DFT results

Q: What does PBEsol + non-self-consistent spin-orbit coupling on rescaled r²SCAN geometries give for a freestanding 1.09-nm-thick (112)-oriented thin film of NbP (I41md) (10 atomic layers, unlike faces with the top one Nb-terminated, with 3.4 N atoms/nm² adsorbed in an ordered layer on the top face, 300 K, current along [11-1]) (remark: not checked against measurements; functionals differ widely on its moments)?
A: The ballistic conductance per unit width is 1.98 G₀/nm, the G_ballistic/A is 0.142 ×10¹⁵ S/m², the ballistic conductance per unit area normalised by its bulk value is 4.02, the bulk-normalized conductivity (CRTA, same τ as bulk) is 2.03 and the G_bal/G_bal,clean along the same crystal direction is 0.851.

Task: estimate the r²SCAN result for a freestanding 0.48-nm-thick (110)-oriented thin film of Si2Zr (Cmcm) (8 atomic layers, both faces Si-terminated and cut 0.37 Å above the next Si layer, 300 K, current along [1-10]) (remark: not checked against measurements; partly reconstructed from the ideal cut).
Answer: ballistic-limit G/W (chemical potential shift Δμ = -0.2 eV) 1.84 G₀/nm, ballistic-limit G/W (chemical potential shift Δμ = -0.1 eV) 1.95 G₀/nm, ballistic-limit G/W (chemical potential shift Δμ = +0.1 eV) 2.10 G₀/nm and ballistic-limit G/W (chemical potential shift Δμ = +0.2 eV) 2.17 G₀/nm

Q: What does PBEsol + non-self-consistent spin-orbit coupling on rescaled r²SCAN geometries give for a free-standing 1.43 nm thick (112) film of Pt2Si (I4/mmm) (7 atomic layers, 300 K, current along [11-1]) (remark: not checked against measurements)?
A: The ballistic-limit G/W (chemical potential shift Δμ = -0.2 eV) is 8.76 G₀/nm, the ballistic-limit G/W (chemical potential shift Δμ = -0.1 eV) is 9.06 G₀/nm, the ballistic-limit G/W (chemical potential shift Δμ = +0.1 eV) is 10.3 G₀/nm and the ballistic-limit G/W (chemical potential shift Δμ = +0.2 eV) is 9.23 G₀/nm.

Q: What does RPBE on rescaled r²SCAN geometries give for a freestanding 0.76-nm-thick (111)-oriented thin film of OsSi (Pm-3m) (9 atomic layers, both faces Si-terminated, 300 K, current along [1-21]) (remark: not checked against measurements)?
A: The ballistic conductance per unit width is 6.68 G₀/nm, the G_ballistic/A is 0.671 ×10¹⁵ S/m², the ballistic conductance per unit area normalised by its bulk value is 1.38 and the bulk-normalized conductivity (CRTA, same τ as bulk) is 0.682.

Task: estimate the r²SCAN result for a freestanding 0.41-nm-thick (100)-oriented thin film of SiTa2 (I4/mcm) (4 atomic layers, both faces Si-terminated, 300 K, current along [010]) (remark: not checked against measurements).
Answer: ballistic conductance per unit width 2.83 G₀/nm, G_ballistic/A 0.533 ×10¹⁵ S/m², ballistic conductance per unit area normalised by its bulk value 1.30 and bulk-normalized conductivity (CRTA, same τ as bulk) 0.974

Task: estimate the PBEsol + non-self-consistent spin-orbit coupling on rescaled r²SCAN geometries result for a freestanding 0.85-nm-thick (110)-oriented thin film of AlOs (Pm-3m) (4 atomic layers, 300 K, current along [001]) (remark: not checked against measurements).
Answer: ballistic conductance per unit width 11.0 G₀/nm, G_ballistic/A 1.01 ×10¹⁵ S/m², ballistic conductance per unit area normalised by its bulk value 0.829 and bulk-normalized conductivity (CRTA, same τ as bulk) 0.614

Q: What does PBEsol on rescaled r²SCAN geometries give for a freestanding 1.94-nm-thick (100)-oriented thin film of IrSi (Pnma) (21 atomic layers, both faces Si-terminated and cut 1.00 Å above the next Ir layer, 300 K, current along [001]) (remark: not checked against measurements)?
A: The ballistic conductance per unit width is 9.89 G₀/nm, the G_ballistic/A is 0.396 ×10¹⁵ S/m², the ballistic conductance per unit area normalised by its bulk value is 1.20 and the bulk-normalized conductivity (CRTA, same τ as bulk) is 1.17.

Q: What does RPBE on rescaled r²SCAN geometries give for a freestanding 1.12-nm-thick (110)-oriented thin film of HfN (Fm-3m) (7 atomic layers, 300 K, current along [001]) (remark: not checked against measurements)?
A: The ballistic-limit G/W (chemical potential shift Δμ = -0.2 eV) is 9.88 G₀/nm, the ballistic-limit G/W (chemical potential shift Δμ = -0.1 eV) is 10.9 G₀/nm, the ballistic-limit G/W (chemical potential shift Δμ = +0.1 eV) is 11.8 G₀/nm and the ballistic-limit G/W (chemical potential shift Δμ = +0.2 eV) is 12.0 G₀/nm.

Task: estimate the PBEsol on rescaled r²SCAN geometries result for a freestanding 1.79-nm-thick (001)-oriented thin film of PtSi (Pnma) (24 atomic layers, both faces Si-terminated and cut 0.66 Å above the next Pt layer, 300 K, current along [010]) (remark: not checked against measurements).
Answer: ballistic conductance per unit width 10.3 G₀/nm, G_ballistic/A 0.448 ×10¹⁵ S/m², ballistic conductance per unit area normalised by its bulk value 1.03 and bulk-normalized conductivity (CRTA, same τ as bulk) 0.913

Task: estimate the PBEsol on rescaled r²SCAN geometries result for a free-standing 1.7 nm thick (010) film of HfSi2 (Cmcm) (11 atomic layers, both faces Si-terminated and cut 2.10 Å above the next Hf layer, 300 K, current along [001]) (remark: not checked against measurements).
Answer: ballistic-limit G/W (chemical potential shift Δμ = -0.2 eV) 13.4 G₀/nm, ballistic-limit G/W (chemical potential shift Δμ = -0.1 eV) 13.2 G₀/nm, ballistic-limit G/W (chemical potential shift Δμ = +0.1 eV) 11.0 G₀/nm and ballistic-limit G/W (chemical potential shift Δμ = +0.2 eV) 10.8 G₀/nm

Task: estimate the RPBE on rescaled r²SCAN geometries result for a free-standing 0.46 nm thick (111) film of W (Im-3m) (5 atomic layers, 300 K, current along [1-21]) (remark: not checked against measurements; very sensitive to the Fermi level).
Answer: ballistic-limit G/W (chemical potential shift Δμ = +0.1 eV) 1.63 G₀/nm

Task: estimate the PBEsol on rescaled r²SCAN geometries result for a freestanding 0.79-nm-thick (100)-oriented thin film of Al2Pt (Fm-3m) (5 atomic layers, both faces Al-terminated, 300 K, current along [001]) (remark: not checked against measurements).
Answer: ballistic conductance per unit width 8.68 G₀/nm, G_ballistic/A 0.855 ×10¹⁵ S/m², ballistic conductance per unit area normalised by its bulk value 0.927 and bulk-normalized conductivity (CRTA, same τ as bulk) 0.797

Task: estimate the RPBE on rescaled r²SCAN geometries result for a free-standing 0.71 nm thick (0001) film of WC (P-6m2) (5 atomic layers, both faces W-terminated, with 6.8 Cl atoms/nm² adsorbed in an ordered layer on the top face, 300 K, current along [1-100]) (remark: not checked against measurements; the adsorbed atoms are so close that they probably repel and overlap).
Answer: ballistic-limit G/W (chemical potential shift Δμ = -0.2 eV) 4.32 G₀/nm, ballistic-limit G/W (chemical potential shift Δμ = -0.1 eV) 4.65 G₀/nm, ballistic-limit G/W (chemical potential shift Δμ = +0.1 eV) 5.14 G₀/nm and ballistic-limit G/W (chemical potential shift Δμ = +0.2 eV) 5.03 G₀/nm

Task: estimate the RPBE on rescaled r²SCAN geometries result for a freestanding 0.61-nm-thick (11-20)-oriented thin film of Al3Cu2 (P-3m1) (3 atomic layers, 300 K, current along [0001]) (remark: not checked against measurements).
Answer: ballistic conductance per unit width 4.24 G₀/nm, G_ballistic/A 0.524 ×10¹⁵ S/m², ballistic conductance per unit area normalised by its bulk value 0.855 and bulk-normalized conductivity (CRTA, same τ as bulk) 0.728

Task: estimate the r²SCAN on rescaled PBEsol geometries result for a free-standing 0.68 nm thick (111) film of Pt (Fm-3m) (3 atomic layers, with 7.5 H atoms/nm² adsorbed in an ordered layer on the top face, 300 K, current along [1-21]) (remark: not checked against measurements).
Answer: ballistic-limit G/W (chemical potential shift Δμ = -0.2 eV) 13.6 G₀/nm, ballistic-limit G/W (chemical potential shift Δμ = -0.1 eV) 13.1 G₀/nm, ballistic-limit G/W (chemical potential shift Δμ = +0.1 eV) 13.3 G₀/nm and ballistic-limit G/W (chemical potential shift Δμ = +0.2 eV) 12.5 G₀/nm

Q: What does PBEsol on rescaled r²SCAN geometries give for a freestanding 0.85-nm-thick (11-20)-oriented thin film of Al3Ir (P63/mmc) (4 atomic layers, 300 K, current along [1-100]) (remark: not checked against measurements)?
A: The ballistic-limit G/W (chemical potential shift Δμ = -0.2 eV) is 5.38 G₀/nm, the ballistic-limit G/W (chemical potential shift Δμ = -0.1 eV) is 4.87 G₀/nm, the ballistic-limit G/W (chemical potential shift Δμ = +0.1 eV) is 4.37 G₀/nm and the ballistic-limit G/W (chemical potential shift Δμ = +0.2 eV) is 4.53 G₀/nm.

Task: estimate the RPBE on rescaled r²SCAN geometries result for a freestanding 1.38-nm-thick (010)-oriented thin film of PdSi (Pnma) (8 atomic layers, 300 K, current along [100]) (remark: not checked against measurements).
Answer: ballistic-limit G/W (chemical potential shift Δμ = -0.2 eV) 7.53 G₀/nm, ballistic-limit G/W (chemical potential shift Δμ = -0.1 eV) 7.35 G₀/nm, ballistic-limit G/W (chemical potential shift Δμ = +0.1 eV) 8.75 G₀/nm and ballistic-limit G/W (chemical potential shift Δμ = +0.2 eV) 8.99 G₀/nm

Q: What does PBEsol on rescaled r²SCAN geometries give for a freestanding 1.32-nm-thick (0001)-oriented thin film of NbSi2 (P6222) (6 atomic layers, 300 K, current along [11-20]) (remark: not checked against measurements)?
A: The ballistic conductance per unit width is 7.72 G₀/nm, the G_ballistic/A is 0.456 ×10¹⁵ S/m², the ballistic conductance per unit area normalised by its bulk value is 1.27 and the bulk-normalized conductivity (CRTA, same τ as bulk) is 0.924.

Q: What does r²SCAN give for a freestanding 1.58-nm-thick (010)-oriented thin film of Si2Ti (Cmcm) (11 atomic layers, both faces Si-terminated and cut 1.99 Å above the next Ti layer, 300 K, current along [100]) (remark: not checked against measurements)?
A: The ballistic conductance per unit width is 10.4 G₀/nm, the G_ballistic/A is 0.512 ×10¹⁵ S/m², the ballistic conductance per unit area normalised by its bulk value is 1.41 and the bulk-normalized conductivity (CRTA, same τ as bulk) is 1.50.

Q: What does RPBE on rescaled r²SCAN geometries give for a free-standing 3.11 nm thick (110) film of CuAl2 (I4/mcm) (29 atomic layers, both faces Al-terminated and cut 1.35 Å above the next Al layer, with 4.9 F atoms/nm² adsorbed in an ordered layer on the top face, 300 K, current along [1-1-1]) (remark: not checked against measurements)?
A: The ballistic conductance per unit width is 27.8 G₀/nm, the G_ballistic/A is 0.679 ×10¹⁵ S/m², the ballistic conductance per unit area normalised by its bulk value is 0.700, the bulk-normalized conductivity (CRTA, same τ as bulk) is 0.555 and the G_bal/G_bal,clean along the same crystal direction is 0.847.

Task: estimate the r²SCAN result for a freestanding 1.88-nm-thick (101)-oriented thin film of Al3Os2 (I4/mmm) (31 atomic layers, both faces Al-terminated and cut 0.59 Å above the next Al layer, 300 K, current along [010]) (remark: not checked against measurements; magnetic here, unlike the bulk, perhaps spuriously; functionals differ widely on its moments).
Answer: ballistic-limit G/W (chemical potential shift Δμ = -0.2 eV) 14.3 G₀/nm, ballistic-limit G/W (chemical potential shift Δμ = -0.1 eV) 12.5 G₀/nm, ballistic-limit G/W (chemical potential shift Δμ = +0.1 eV) 9.86 G₀/nm and ballistic-limit G/W (chemical potential shift Δμ = +0.2 eV) 10.4 G₀/nm

Q: What does PBEsol on rescaled r²SCAN geometries give for a free-standing 3.9 nm thick (100) film of PtAl (P213) (32 atomic layers, both faces Al/Pt-terminated and cut 0.92 Å above the next Al/Pt layer, 300 K, current along the more conductive in-plane <100> axis) (remark: not checked against measurements)?
A: The ballistic-limit G/W (chemical potential shift Δμ = -0.2 eV) is 15.3 G₀/nm, the ballistic-limit G/W (chemical potential shift Δμ = -0.1 eV) is 11.1 G₀/nm, the ballistic-limit G/W (chemical potential shift Δμ = +0.1 eV) is 8.93 G₀/nm and the ballistic-limit G/W (chemical potential shift Δμ = +0.2 eV) is 9.61 G₀/nm.

Q: What does RPBE on rescaled r²SCAN geometries give for a free-standing 1.06 nm thick (01-12) film of Pt2Al3 (P-3m1) (15 atomic layers, 300 K, current along [01-1-1]) (remark: not checked against measurements)?
A: The ballistic conductance per unit width is 3.12 G₀/nm, the G_ballistic/A is 0.226 ×10¹⁵ S/m², the ballistic conductance per unit area normalised by its bulk value is 0.520 and the bulk-normalized conductivity (CRTA, same τ as bulk) is 0.235.

Task: estimate the RPBE on rescaled PBEsol geometries result for a freestanding 0.8-nm-thick (111)-oriented thin film of Ni (Fm-3m) (4 atomic layers, 300 K, current along [10-1]) (remark: not checked against measurements).
Answer: ballistic-limit G/W (chemical potential shift Δμ = -0.2 eV) 16.5 G₀/nm, ballistic-limit G/W (chemical potential shift Δμ = -0.1 eV) 16.8 G₀/nm, ballistic-limit G/W (chemical potential shift Δμ = +0.1 eV) 16.5 G₀/nm and ballistic-limit G/W (chemical potential shift Δμ = +0.2 eV) 16.1 G₀/nm